DFT results

compound; symmetry; system; method; remark; result; measured
CuGaAsCl; -; sheet; RPBE; doubtful; work function 4.49 eV; -
HfSn2GeO8; Cmm2; uniaxial strain ∥ [100]: +3%, transverse dimensions constant; DFT-LDA; -; mean electron effective mass 0.27 electron masses; -
Cr3ZnFe8O16; P-4m2; -; r2SCAN meta-GGA; -; largest spin moment on one atom 4.070 μB; -
rock-salt InN; Fm-3m; on the lattice of HfN; DFT (PBE); -; bulk modulus 265 GPa; InN (rock-salt, Fm-3m): bulk modulus = 163 GPa (high-pressure phase, zero-pressure value, energy-dispersive XRD)
GeSiO4; Cmmm; -; SevenNet-l3i5 (machine-learned potential); without LO-TO splitting; highest zone-center phonon frequency 851 cm⁻¹; -
CoNi2Sn6; I4/mmm; -; DFT (PBEsol); -; density of states within about 0.2 eV of the Fermi level 0.397 states/eV per atom; -
ScInAlN3; P3m1; -; AM05; -; mean electron effective mass 0.51 electron masses; -
Ti2WAl5; Pmm2; biaxial ε∥ = +1%, (001) plane; DFT (PBEsol); -; volume 15.5 Å³ per atom; -
Na3BiSe3; P213; 1 GPa; DFT (PBE); -; "lattice constant a 8.900 Å; density 4.852 g/cm³; mean distance to the nearest neighbour 2.854 Å; shortest distance from Se to its first shell of neighbours 2.742 Å; longest distance from Se to its first shell of neighbours 2.742 Å; change in volume -4.593 %"; -
ordered Ga0.75Al0.25N; Cm; 33% unlike-species pairs, Cm ordering; revPBE+D3(BJ); doubtful: it includes the strain energy of another functional's geometry; formation energy -0.68 eV per atom; -
InSbSeTe2; -; free-standing 2D crystal, in-plane strain: +1.5%, biaxial; DFT (PBE); -; calculated band gap 0.56 eV; -
PtPd2NiSi4; Pm; 3 GPa; DFT (PBEsol); -; volume 13.8 Å³ per atom; -